{"formula": "Au8AgIn2", "sg": "Immm, No. 71", "case": "Ag_i⁰ center, 33-atom supercell", "xc": "WC", "density of states within about 0.4 eV of the Fermi level [states/eV per atom]": 0.309}